Simulation summary

Within HSE06 + transition-state theory with a kT/h prefactor, a dangling bond on an In atom bonded to two P and one O, close to the interface of In-terminated InP(001) with Al2O3 (0.4 Å into the InP from interface 2, the lower cation-terminated (001) face of InP against Al2O3, total charge 0, reaction: In• + NH3 → In-NH2 + H) (remark: one path at one site in one model; the released atom ends up bonded, not free; not checked against measurements) is found to have a log10 of the zero-point-corrected reverse rate per second (at 125 °C) of 3.1 and a log10 of the zero-point-corrected reverse rate per second (at 400 °C) of 7.3.
a regular Al-O bond in the near-interface region of Al2O3 on the As-terminated (001) surface of In0.5Ga0.5As (1.0 Å into the amorphous Al2O3 from interface 1, the upper As-terminated (001) face of In0.5Ga0.5As against Al2O3, total charge 0, reaction: Al-O + HCl → Al-Cl + H-O) was studied in r²SCAN+rVV10 + transition-state theory with a kT/h prefactor (remark: one path at one site in one model; the bonds that change differ from those named; an end point may not be fully relaxed; more than one step, with one saddle converged; not checked against measurements), where its log10 of the zero-point-corrected reverse rate per second (at 125 °C) equals -9.3 and its log10 of the zero-point-corrected reverse rate per second (at 400 °C) equals 0.0.
Within HISS + transition-state theory with a kT/h prefactor, a near-interface O vacancy in the nitrided SiO2/4H-SiC system on the polar (0001) and (000-1) faces (0.6 Å into the amorphous SiO2 from interface 2, the C face, (000-1), of 4H-SiC against nitrided SiO2, total charge 0, reaction: Si-C + H2O → Si-OH + H-C) (remark: one path at one site in one model; an end point may not be fully relaxed; may include a change elsewhere in the stack; not checked against measurements) is found to have a log10 of the zero-point-corrected reverse rate per second (at 125 °C) of -14.8 and a log10 of the zero-point-corrected reverse rate per second (at 400 °C) of -3.2.
an O vacancy near the interface of SiO2-on-Si(001) (structure model 3) (2.0 Å into the amorphous SiO2 from interface 1, total charge +1, reaction: among the atoms of Si-H-Si, a step that breaks Si-H and forms Si-Si and O-H) was studied in r²SCAN + transition-state theory with a kT/h prefactor (remark: one path at one site in one model; a more direct path may be much lower; the products have a lower arrangement; not checked against measurements), where its log10 of the zero-point-corrected reverse rate per second (at 125 °C) equals -6.0 and its log10 of the zero-point-corrected reverse rate per second (at 400 °C) equals 2.0.